Computed values

Formula	Space group	System	Functional	Result
Ca₂Te₂O₇	Fd3̄m	-	r2SCAN	lowest plasma energy ħω_p over all polarisations 2.82 eV; ratio of the two largest principal plasma energies (smaller/larger) 1; α_sol (flat surface) 62 %; light transmittance τv of a layer of thickness 10 nm under daylight illumination 96 %; −ε1/ε2 at 633 nm 0.00; R at 633 nm 1 %
BaSrAg₂O₄	P4/mmm	-	r2SCAN	lowest plasma energy ħω_p over all polarisations 0.43 eV; ratio of the two largest principal plasma energies (smaller/larger) 1; α_sol (flat surface) 54 %; light transmittance τv of a layer of thickness 10 nm under daylight illumination 88 %; −ε1/ε2 at 633 nm 0.00; R at 633 nm 40 %
Li₃Mg₂Cu₃Ge₂Si	Imm2	-	r2SCAN+rVV10	lowest plasma energy ħω_p over all polarisations 5.11 eV; ratio of the two largest principal plasma energies (smaller/larger) 0.98; α_sol (flat surface) 41 %
Cs₂Co₃NbS₄	C222	wavelength: 633, thickness: 10	r2SCAN	lowest plasma energy ħω_p over all polarisations 0.00 eV; ratio of the two largest principal plasma energies (smaller/larger) 0.99; R at 633 nm 33 %; −ε1/ε2 at 633 nm 0.00; perceptual lightness L* 63; a* (CIE 1976 L*a*b*) 2
Sr₂LaY₂Se₄I₂	P3̄m1	-	r2SCAN+rVV10	lowest plasma energy ħω_p over all polarisations 0.16 eV; ratio of the two largest principal plasma energies (smaller/larger) 1; α_sol (flat surface) 57 %; light transmittance τv of a layer of thickness 200 nm under daylight illumination 6 %; −ε1/ε2 at 555 nm 0.00; R at 555 nm 9 %
Mg₂HfZr₃N₆	C2/m	-	r2SCAN	lowest plasma energy ħω_p over all polarisations 4.75 eV; ratio of the two largest principal plasma energies (smaller/larger) 0.99; α_sol (flat surface) 50 %; light transmittance τv of a layer of thickness 200 nm under daylight illumination 10 %; −ε1/ε2 at 555 nm 0.00; R at 555 nm 8 %
Ca₅Sm₂Rh	C2/m	wavelength: 633, thickness: 10	PBEsol	lowest plasma energy ħω_p over all polarisations 1.94 eV; ratio of the two largest principal plasma energies (smaller/larger) 0.97; R at 633 nm 58 %; −ε1/ε2 at 633 nm 0.64; perceptual lightness L* 78; a* (CIE 1976 L*a*b*) 2
MgZr2N3	Pnma	-	r2SCAN	lowest plasma energy ħω_p over all polarisations 3.96 eV; ratio of the two largest principal plasma energies (smaller/larger) 0.72; α_sol (flat surface) 49 %; light transmittance τv of a layer of thickness 200 nm under daylight illumination 8 %; −ε1/ε2 at 555 nm 0.00; R at 555 nm 10 %
LaZrN₂	Fd3̄m	-	r2SCAN	lowest plasma energy ħω_p over all polarisations 4.67 eV; ratio of the two largest principal plasma energies (smaller/larger) 1; α_sol (flat surface) 42 %; light transmittance τv of a layer of thickness 10 nm under daylight illumination 86 %; −ε1/ε2 at 633 nm 1.20; R at 633 nm 51 %
HgIn	Pm3̄m	wavelength: 633, thickness: 10	PBEsol	lowest plasma energy ħω_p over all polarisations 9.94 eV; ratio of the two largest principal plasma energies (smaller/larger) 1; R at 633 nm 83 %; −ε1/ε2 at 633 nm 1.53; perceptual lightness L* 93; a* (CIE 1976 L*a*b*) 0.00
BaBiO₃	Pm3̄m	-	r2SCAN+rVV10	lowest plasma energy ħω_p over all polarisations 4.09 eV; ratio of the two largest principal plasma energies (smaller/larger) 1; α_sol (flat surface) 51 %; light transmittance τv of a layer of thickness 10 nm under daylight illumination 97 %; −ε1/ε2 at 633 nm 0.00; R at 633 nm 1 %
Mg₅Hf₇Zr₂N₁₄	C2/m	-	r2SCAN	lowest plasma energy ħω_p over all polarisations 3.94 eV; ratio of the two largest principal plasma energies (smaller/larger) 0.98; α_sol (flat surface) 52 %; light transmittance τv of a layer of thickness 200 nm under daylight illumination 17 %; −ε1/ε2 at 555 nm 0.00; R at 555 nm 6 %